wurtzite GaN [P6_3mc], aluminum-cadmium pair (Al_{Ga}–Cd_{Ga}), charge 0, spin 1/2, about Cs symmetry, nucleus: Cd with 4 N at 2.14 to 2.26 Å, part of the defect, 2.26 Å from the atom with the most spin | DD-PBE0 on HSE06 geometries (remark: the isotropic part lacks core polarization) | ¹¹¹Cd isotropic hyperfine coupling constant 365 MHz | anisotropic ¹¹¹Cd hyperfine coupling constant b (A∥ = a + 2b) -44.5 MHz
AlSb [F-43m], interstitial Zn at the core of the 30° Shockley partial dislocation with Sb core atoms, Burgers vector 1/6⟨112⟩, line along ⟨110⟩, glide plane (111), core structure: glide set, with its core atoms paired along the line, one defect per 17.5 Å of line | DFT-r2SCAN (remark: this method missed its lab check in Si) | defect–dislocation binding energy at EF = EV + 0.14 eV, positive for attraction 1.16 eV | defect–dislocation binding energy at EF = EV + 0.78 eV, positive for attraction 1.41 eV
ordered GeSe0.25S0.75 [P-1], copper dopant on a germanium site (Cu_{Ge}), ordered alloy, Wyckoff 2i, site coordination 2 S + 1 Se, d_avg = 2.48 Å | DFT-HSE06 (remark: less sure for a partly filled d or f shell; this method missed its lab check) | transition level ε(0/-) measured from the VBM 0.12 eV | transition level ε(0/-) measured down from the CBM 1.52 eV
second transition structure for HO2⁻ oxidation of the Si-Ge bond in water, Si(GeH3)(OH)2-GeH3 cluster representing SiGe, 6 further explicit waters, etchant at 1 mol/L, multistep oxidation; at this point: Ge-O forms, Si-Ge breaks, O-O breaks and H transfer | B3LYP-D4/C-PCM | internuclear distance of the scissile Si–Ge bond to the leaving group 2.550 angstrom | imaginary frequency magnitude 447 cm-1
N2H4 adsorbed on Mo(110) precovered with 2.9 (CH3)3CN per nm², 1.75 nm² cell | RPBE//rev-vdW-DF2 (remark: the same calculation in rev-vdW-DF2 missed its lab check on clean surfaces) | surface binding energy of the adsorbate, Eb (negative if bound) 0.00 eV
C on O's site with added H near the interface of amorphous Al2O3 on amorphous InGaZnO4, 2.8 Å into the amorphous InGaZnO4 from interface 1 | TASK (remark: one site in one model; a metastable level in HSE06; includes a wider rearrangement of the stack; an unsure charge correction; its depth differs with its charge; the same calculation in HSE06 missed its lab check) | (+4/+3) charge transition level above the a-InGaZnO4 VBM 1.10 eV
cubic BAs, carbon hopping between interstitial positions, path: the lowest for long-range travel, charge -2 | DFT-PBEsol (remark: an unconfirmed saddle; not checked against measurements) | minimum eigenvalue of ΔPij = Pij(saddle) − ⟨Pij(ground state)⟩, averaged over orientations, P being the elastic dipole tensor (positive for expansion) -10.6 eV | middle principal value of the elastic dipole difference between the transition state and the orientational average of the ground state, positive for expansion 0.5 eV | max. principal value of the migration dipole tensor, transition state minus orientational average of the ground state (> 0 for expansion) 10.6 eV
Ge-substituted BAs (F-43m, As-site dopant fraction 6.25%, dopant concentration 2.3×10²¹ cm⁻³), neutral dopants in a periodic supercell, undoped r2SCAN lattice parameters, without SOC | TASK on r²SCAN geometries (remark: not checked against measurements) | hole–dopant scattering potential (rms matrix element × cell volume) for states 0.93 Å⁻¹ apart and 0.52 eV from the band edge 81 eV Å³
S vacancy near the interface of an amorphous Al2O3 layer on a MoS2 monolayer, depth 1.5 Å in the MoS2 monolayer from interface 1, 3 Mo neighbours | HSE06+D3(BJ) (remark: one site in one model; this method missed its lab check) | frozen-geometry +1 → 0 transition level above the valence-band top of monolayer MoS2 0.28 eV | lattice relaxation energy following the vertical +1 → 0 transition 0.17 eV | total mass-weighted displacement, +1/0 1.7 amu^½ Å
chlorine adatom on a single layer of GaTe in vacuum, with no substrate | rev-vdW-DF2 (remark: not checked against measurements) | binding energy of the free neutral atom to the sheet (positive if bound) 1.44 eV
interstitial O in a-InGaZnO4 at a reduced density of 5.53 g/cm³, at a site where it rests at charge 0 as a peroxide ion, with O bonded to Zn at 2.00 Å, Ga at 2.05 Å, In at 2.38 Å, and O bonded to Zn at 1.97 Å, Zn at 2.11 Å, Fermi level at the conduction band minimum, against ½O2 | DFT-HSE06 (remark: a learned potential made the glass; not checked against measurements, and a related check on crystals missed; one site in one model; includes a lasting rearrangement of the glass) | formation energy in charge state -2 -1.27 eV
clean (-111) surface of monoclinic ZrO2, ordered monolayer of the sulfonic acid C6H6O3S (R-SO3H → RSO3* + H*, R = phenyl, H* on a surface anion), 2.25 molecules/nm², 1 per cell | rev-vdW-DF2 | average number of bonds to the surface 2 per molecule | mean O_ads–Zr_surf bond length 2.25 angstrom